{"compound": "SiF2 adsorbed on the (10-12) facet of NbSi2 with Si as the terminating layer", "method": "detailed balance with unit sticking on optB88-vdW//rev-vdW-DF2", "remark": "the same calculation in rev-vdW-DF2 missed its lab check on binding energies", "log10 of the desorption rate constant in s⁻¹ (200 °C)": -1.4, "log10 of the desorption rate constant in s⁻¹ (300 °C)": 1.7, "log10 of the desorption rate constant in s⁻¹ (400 °C)": 3.8}
{"compound": "reaction Ti(N(CH3)2)* + H* → Ti* + HN(CH3)2* on Si-terminated C54-TiSi2(111)", "method": "harmonic transition-state theory on optB88-vdW//rev-vdW-DF2", "remark": "the same calculation in rev-vdW-DF2 missed its lab check on barriers; only an estimate, as no saddle converged", "log10 of the forward rate constant in s⁻¹ (200 °C, per site at unit coverages)": -1.5, "log10 of the forward rate constant in s⁻¹ (300 °C, per site at unit coverages)": 1.0, "log10 of the forward rate constant in s⁻¹ (400 °C, per site at unit coverages)": 2.8, "log10 of the backward rate constant in s⁻¹ (300 °C, per site at unit coverages)": 9.5}
{"compound": "the aqueous cleavage of the Si-C bond of Si(OH)2F-CH2SiH3 (a cluster model of SiC or SiCO) by water", "system": "3 further explicit waters, in pure water, associative path", "method": "DLPNO-CCSD(T)/CBS//B3LYP-D4 plus ωB97M-V/SMD solvation", "remark": "this method missed its lab check; in ωB97M-V/SMD it lies below a neighboring minimum, so is no barrier from that side", "Gibbs energy of the first transition state relative to the separated reactants (Si-O forms and 3 H transfers, 25 °C) [kJ/mol]": 92.9}
{"compound": "monoclinic zirconia", "system": "pair made of O-site Cl and interstitial F, O site (3 × Zr, 2.05–2.16 Å), q = +2", "method": "r2SCAN", "Bader charge of O (one atom 3.6 Å from the defect's centre) [e]": -1.35, "Bader charge of O (one atom 3.8 Å from the defect's centre) [e]": -1.29, "Bader charge of O (one atom 4.0 Å from the defect's centre) [e]": -1.33}
{"compound": "single gas-phase pair of neutral Tc and Rh atoms", "system": "lowest-energy electronic solution found, head-on encounter, energy as ECM", "method": "scalar-relativistic Hartree-Fock", "remark": "not checked against measurements", "distance of closest approach (at 10 eV) [Å]": 1.662, "distance of closest approach (at 30 eV) [Å]": 1.383, "distance of closest approach (at 100 eV) [Å]": 1.130, "distance of closest approach (at 300 eV) [Å]": 0.911, "distance of closest approach (at 1000 eV) [Å]": 0.688, "distance of closest approach (at 3000 eV) [Å]": 0.488}
{"compound": "antiparallel bilayer of WSi2N4 in AbBcBbA BaAcAaB stacking", "system": "site letters run upward through the stack, cations lowercase and anions uppercase", "method": "r2SCAN+rVV10", "interlayer spacing between the facing atomic planes [Å]": 2.897, "interlayer shear mode of rigid layers [cm-1]": 21.0, "interlayer breathing mode of rigid layers [cm-1]": 30.1}
{"compound": "lutetium monosilicide", "space_group": "Cmcm, no. 63", "method": "RPBE + Boltzmann transport", "remark": "the same calculation in r2SCAN missed its lab check", "phonon-limited resistivity at 295 K (along a) [μΩ cm]": 54.2, "phonon-limited resistivity at 295 K (along b) [μΩ cm]": 33.1, "phonon-limited resistivity at 295 K (along c) [μΩ cm]": 9.92, "phonon-limited resistivity at 295 K (averaged over directions) [μΩ cm]": 20.1}
{"compound": "dissociative electron ionisation of an isolated NbI5 molecule giving neutral NbI4, I⁺ and 2 outgoing electrons", "method": "PBE0-D3(BJ)//ωB97X-D3(BJ)", "remark": "not checked against measurements; includes a large, rough spin-orbit shift", "thermochemical threshold energy at 0 K [eV]": 11.79}
{"compound": "amorphous In-Ga-O with In:Ga = 3:1", "system": "O atom (bonded to 1 In and 2 Ga; 1.83 Å from the defect) at interstitial H (charge -1; as a hydroxyl; nearest metals In at 2.7 Å, In at 2.7 Å, In at 2.7 Å, Ga at 2.8 Å and In at 3.2 Å)", "method": "r2SCAN", "remark": "not checked against measurements; a learned potential made the glass; metals trap two of the electrons, and in HSE06 such forms are almost never as stable as charge +1; includes a lasting rearrangement of the glass; without the cell's charged background, about 0.2 eV higher per unit of positive charge; with the core hole its sign may differ", "initial-state O 1s binding-energy shift (relative to its element's mean in the defect-free film) [eV]": 0.54, "initial-state O 1s binding-energy shift (relative to the same atom without the defect) [eV]": 0.41}
{"compound": "NiAl(110) (clean surface)", "system": "Si atom (bonded to 4 F, and to Ni of the surface) of intact adsorbed SiF4, surface coverage 1.08 nm⁻²", "method": "RPBE ΔSCF on r2SCAN+rVV10 geometries", "remark": "its lab check passed, but had no case like this; partly dissociated, with a bond stretched by over 18%", "core-level Si 2p3/2 binding energy (from the Fermi level, calibrated to one measured line) [eV]": 102.01}
{"compound": "V adatom on a free-standing 1H-MoS2 monolayer containing a single top-layer S vacancy", "system": "at the site where it settles coming from above", "method": "r2SCAN+rVV10", "remark": "this method missed its lab check", "height above the sheet's mid-plane [Å]": 1.92}
{"compound": "gaseous Hf(NH2)3(NMe2)", "method": "PBE0-D3(BJ)", "remark": "a structure keeps a stray imaginary mode", "shortest Hf-N distance (centre to ligand) [Å]": 2.018, "longest Hf-N distance (centre to ligand) [Å]": 2.034, "intrinsic atomic orbital charge on the central Hf [e]": 1.45, "Bader charge on the central Hf [e]": 2.50}
{"compound": "a-Ta2O5 surface, OH coverage 4.7 nm⁻²", "system": "reaction O-Hf(C5H5)(NMe2)2* + H2O → O-Hf(C5H5)(NMe2)(OH)* + HNMe2 (co-reactant's ligand exchange; following O-H* + HfCp(NMe2)3 → O-Hf(C5H5)(NMe2)2* + HNMe2; the grafted Hf is bonded to one O of the surface), surface supercell of 1.27 nm²", "method": "RPBE//r2SCAN+rVV10", "remark": "r2SCAN+rVV10 missed its lab check on barriers; a higher saddle may lie on the way; a lower path may exist; one patch of a glass that a learned potential made; other bonds change too; the barrier may be largely the molecule's release from another site", "reverse barrier (from the adsorbed products) [eV]": 0.46, "overall barrier (largest rise from any state to a later one, desorption included) [eV]": 0.55}
{"compound": "alpha-alumina", "system": "Al-site C, charge +3, spin 1, about C1 symmetry, nucleus: O with 4 Al at 1.88 to 2.05 Å, 2.41 Å from the atom with the most spin", "method": "HSE06", "principal ¹⁷O hyperfine value (smallest in size) [MHz]": 2.01, "principal ¹⁷O hyperfine value (middle in size) [MHz]": 2.20, "principal ¹⁷O hyperfine value (largest in size) [MHz]": -49.3, "core-polarization part of the isotropic ¹⁷O hyperfine coupling [MHz]": 14.3}
{"compound": "amorphous In-Ga-Zn oxide (In:Ga:Zn = 4:2:3)", "system": "O atom (neighbours Ga at 1.84 Å (which has 4 O), Ga at 1.84 Å (4 O), Zn at 1.99 Å (4 O)), defect-free, quenched sample 3, 1 eV broadening, energy scale calibrated to ZnO's measured peak", "method": "r2SCAN with half a core hole", "remark": "not checked against measurements; a learned potential made the glass", "peak cross-section of the O K-edge absorption (the only peak) [Mb]": 1.33}
{"compound": "cleavage of cyclo[CH(SiH2)CHCHCHCH]* into C5H5* and SiH2* on the Si-terminated (10-11) facet of hexagonal-phase MoSi2", "method": "harmonic transition-state theory on RPBE//rev-vdW-DF2", "remark": "no saddle was found on the path", "log10 of the forward rate constant in s⁻¹ (200 °C)": 7.2, "log10 of the forward rate constant in s⁻¹ (300 °C)": 8.6, "log10 of the forward rate constant in s⁻¹ (400 °C)": 9.7, "log10 of the backward rate constant in s⁻¹ (300 °C, per site at unit coverages)": 7.3}
{"compound": "interstitial H in amorphous In-Zn oxide (In:Zn = 5:1)", "system": "mean over samples", "method": "HSE06 + transition-state theory with r2SCAN prefactors", "remark": "a learned potential made the glass; the activation energy is too high, to judge by measurements", "log10 of the defect's diffusivity in cm²/s (charge +1, at 100 °C)": -17.3, "log10 of the defect's diffusivity in cm²/s (charge +1, at 200 °C)": -14.0, "log10 of the defect's diffusivity in cm²/s (charge +1, at 300 °C)": -11.8, "log10 of the defect's diffusivity in cm²/s (charge +1, at 400 °C)": -10.3}
{"compound": "LuPd3", "space_group": "Pm-3m", "system": "r2SCAN structure", "method": "r2SCAN + spin-orbit coupling + Boltzmann transport with a constant mean free path", "remark": "the same calculation in r2SCAN missed its lab check", "apparent carrier density from the size of the mean Hall coefficient at 295 K [×10²² cm⁻³]": 2.20, "Hall mobility at 295 K per nm of mean free path [cm²/(V s)]": 2.10}
{"compound": "MgHg2", "space_group": "I4/mmm", "system": "r2SCAN structure", "method": "r2SCAN + spin-orbit coupling + Boltzmann transport with a constant mean free path", "remark": "not checked against measurements", "transverse orbital magnetoresistance Δρ/ρ (averaged over three axes, with field times mean free path at 100 T nm) [%]": 1.4, "transverse orbital magnetoresistance Δρ/ρ (averaged over three axes, with field times mean free path at 1000 T nm) [%]": 40, "longitudinal orbital magnetoresistance Δρ/ρ (averaged over three axes, with field times mean free path at 100 T nm) [%]": 0.68, "longitudinal orbital magnetoresistance Δρ/ρ (averaged over three axes, with field times mean free path at 1000 T nm) [%]": 16}
{"compound": "amorphous In-Zn-O with In:Zn = 2:1", "system": "O atom (bonded to 5 In at 2.22 to 2.62 Å), melt-quench model no. 1, without defects", "method": "HSE06 on r2SCAN geometries", "remark": "such values missed their lab check; a learned potential made the glass", "quadrupole coupling C_Q of ¹⁷O [MHz]": -1.06}
{"compound": "the reaction Mo((CH3)3CN)2(N(CH3)2)2* → Mo((CH3)3CN)(N(CH3)2)2* + (CH3)3CN* on Mo(110) precovered with 3.4 N(CH3)2 per nm²", "system": "1.75 nm² cell", "method": "harmonic transition-state theory on optB88-vdW//rev-vdW-DF2", "remark": "the same calculation in rev-vdW-DF2 missed its lab check on clean surfaces' barriers; may be too fast, as any rise to the separated fragments isn't counted", "log10 of the forward rate constant in s⁻¹ (200 °C)": -9.6, "log10 of the forward rate constant in s⁻¹ (300 °C)": -7.0, "log10 of the forward rate constant in s⁻¹ (400 °C)": -5.3, "log10 of the reaction probability per collision from the gas (300 °C, if the layer doesn't block it)": -18.7}
{"compound": "alpha-quartz silica", "system": "interstitial K", "method": "r2SCAN", "distance from the K atom to its nearest neighbour, O (charge +1) [Å]": 2.44}
{"compound": "the gas-phase abstraction Rh(cod)Cp + H → Rh(cyclo[CH2CH2CHCHCH2CHCHCH])Cp + H2", "system": "cod: 1,5-cyclooctadiene", "method": "transition-state theory with Eckart tunneling on ωB97M-V//ωB97X-D3(BJ)", "remark": "not checked against measurements", "log10 of the reaction probability per collision (100 °C, high-pressure limit)": -4.3, "log10 of the reaction probability per collision (200 °C, high-pressure limit)": -3.9, "log10 of the reaction probability per collision (300 °C, high-pressure limit)": -3.6, "log10 of the reaction probability per collision (400 °C, high-pressure limit)": -3.4}
{"compound": "gaseous GaF3(OMe2)", "system": "name: (dimethyl ether)trifluorogallium", "method": "r2SCAN-D4//ωB97X-D3(BJ)", "remark": "not checked against measurements", "vertical ionization energy [eV]": 11.54, "adiabatic ionization energy (the cation is in loosely held pieces) [eV]": 10.41, "adiabatic electron affinity (the anion is in loosely held pieces) [eV]": 0.93, "anion vertical detachment energy (the anion is in loosely held pieces) [eV]": 3.52}
{"compound": "the reaction IrO(chd)* → IrO* + chd* on Ir(211)", "system": "chd: 1,3-cyclohexadiene", "method": "harmonic transition-state theory on rev-vdW-DF2", "remark": "this method missed its lab check on barriers; DFT didn't follow the whole path", "log10 of the forward rate constant in s⁻¹ (200 °C)": 12.0, "log10 of the forward rate constant in s⁻¹ (300 °C)": 12.1, "log10 of the forward rate constant in s⁻¹ (400 °C)": 12.2, "log10 of the backward rate constant in s⁻¹ (300 °C, per site at unit coverages)": 1.6}
{"compound": "otherwise hydrogen-terminated Si(001) 2x1 surface with rebonded SB-type steps", "system": "reaction CH3* + H* → CH4(g) (recombinative desorption) at the two atoms of the upper terrace's last dimer (Ge-CH3 and Ge-H), surface supercell of 4.73 nm²", "method": "r2SCAN+rVV10", "remark": "this method missed its lab check on barriers", "activation barrier [eV]": 2.36, "reverse barrier (from the adsorbed products) [eV]": 1.42}
{"compound": "CdS", "space_group": "P63mc", "system": "Be on Cd's site at the I2 stacking fault on (0001), charge 0", "method": "PBEsol on r2SCAN geometries", "remark": "not checked against measurements", "segregation energy (on the site nearest the fault plane, negative if bound) [eV]": -0.007, "segregation energy (on the lowest site near the fault, negative if bound) [eV]": -0.017}
{"compound": "amorphous In-Ga-O with In:Ga = 1:2", "system": "O atom (of those within 4 Å) whose 1s level changes most at an O vacancy (charge +2)", "method": "LAK ΔSCF on r2SCAN geometries", "remark": "not checked against measurements; a learned potential made the glass; without the cell's charged background, about 0.2 eV higher per unit of positive charge; some sites include a lasting rearrangement of the glass", "core-level O 1s binding-energy shift (relative to its element's mean in the defect-free film, mean over 8 sites) [eV]": 0.48, "core-level O 1s binding-energy shift (relative to its element's mean in the defect-free film, lowest of 8 sites) [eV]": -0.51, "core-level O 1s binding-energy shift (relative to its element's mean in the defect-free film, highest of 8 sites) [eV]": 1.14, "core-level O 1s binding-energy shift (relative to its element's mean in the defect-free film, mean over the 3 sites where it's bonded to 2 In and 2 Ga) [eV]": 0.47, "core-level O 1s binding-energy shift (relative to its element's mean in the defect-free film, mean over the 3 sites where it's bonded to 1 In and 2 Ga) [eV]": 0.60}
{"compound": "gas-phase reaction WO2Cl2 + SiH3N(CH3)2 → WO2(N(CH3)2)Cl + SiH3Cl", "method": "transition-state theory with Eckart tunneling on PBE0-D3(BJ)//ωB97X-D3(BJ)", "remark": "not checked against measurements", "log10 of the rate constant in cm³ molecule⁻¹ s⁻¹ (100 °C, high-pressure limit)": -17.8, "log10 of the rate constant in cm³ molecule⁻¹ s⁻¹ (200 °C, high-pressure limit)": -17.5, "log10 of the rate constant in cm³ molecule⁻¹ s⁻¹ (300 °C, high-pressure limit)": -17.2, "log10 of the rate constant in cm³ molecule⁻¹ s⁻¹ (400 °C, high-pressure limit)": -17.0}
{"compound": "Ga-doped ZnO (P63mc, 2.08% of Zn sites substituted, 8.8×10²⁰ cm⁻³)", "system": "regularly spaced neutral dopants, constrained to the pristine r2SCAN cell, no SO coupling", "method": "r2SCAN", "remark": "the same calculation in HSE06 missed its lab check", "optical effective mass along c (undoped host with as many electrons in rigid bands) [m_e]": 0.425, "optical effective mass perpendicular to c (undoped host with as many electrons in rigid bands) [m_e]": 0.444}
{"compound": "single gas-phase pair of neutral Zn and Au atoms", "system": "lowest-lying electronic state obtained", "method": "scalar-relativistic r2SCAN", "energy of the next electron configuration found above the lowest (0.45 Å apart) [eV]": 0.23, "energy of the next electron configuration found above the lowest (0.9 Å apart) [eV]": 0.80, "energy of the next electron configuration found above the lowest (1 Å apart) [eV]": 0.72, "energy of the next electron configuration found above the lowest (1.1 Å apart) [eV]": 0.49, "energy of the next electron configuration found above the lowest (1.2 Å apart) [eV]": 0.63}
{"compound": "Pt2Al3", "space_group": "P-3m1", "system": "off-center O on Pt's site", "method": "PBEsol + defect scattering theory", "remark": "not checked against measurements", "residual resistivity in the dilute limit (averaged over directions) [μΩ cm per at.%]": 25.9}